First-principles data

At the r²SCAN level, Mg3In3Sn2 (Pmmm, #47) shows a width of hyperbolic range of 0.00 eV and a mean interband ε2 from 800 to 2500 nm of 57.
At the r²SCAN level, Zn3Ga7 (C2/m, #12) shows a width of hyperbolic range of 0.00 eV and a mean interband ε2 from 800 to 2500 nm of 86.
At the r²SCAN level, Y2RuPdAl4 (Amm2, #38) shows a width of hyperbolic range of 0.00 eV and a mean interband ε2 from 800 to 2500 nm of 33.
According to r²SCAN, Sr2InSn (P4/mmm, #123) has a width of hyperbolic range of 0.00 eV and a mean interband ε2 from 800 to 2500 nm of 27.
According to r²SCAN+rVV10, La2Y2S3 (C2/m, #12) has a width of hyperbolic range of 0.00 eV and a mean interband ε2 from 800 to 2500 nm of 30.
At the r²SCAN level, ZnGa4Al15 (P4/mmm, #123) shows a width of hyperbolic range of 0.00 eV and a mean interband ε2 from 800 to 2500 nm of 55.
According to r²SCAN, ordered YGa4.5Al0.5 (P4/mmm, #123) has a width of hyperbolic range of 0.00 eV and a mean interband ε2 from 800 to 2500 nm of 84.
At the r²SCAN level, SrLa5Al3 (P63/mcm, #193) shows a width of hyperbolic range of 0.00 eV and a mean interband ε2 from 800 to 2500 nm of 37.
At the r²SCAN level, Pd2Al13 (P-1) shows a width of hyperbolic range of 0.00 eV and a mean interband ε2 from 800 to 2500 nm of 88.
According to r²SCAN, YAg5Al2 (Immm) has a width of hyperbolic range of 0.00 eV and a mean interband ε2 from 800 to 2500 nm of 37.
At the r²SCAN level, BaCa2Ag3 (P4/mmm, #123) shows a width of hyperbolic range of 0.00 eV and a mean interband ε2 from 800 to 2500 nm of 15.
According to r²SCAN+rVV10, Tl5PaS6 (C2/m, #12) has a width of hyperbolic range of 0.20 eV and a mean interband ε2 from 800 to 2500 nm of 3.9.